r2SCAN+rVV10 run on yttrium orthosilicate (101̄)/calcium hydride (001) interface finished: work of separation W_sep = 1.43 J/m^2, minimum interfacial distance = 2.19 Å, interface dipole potential = 0.505 eV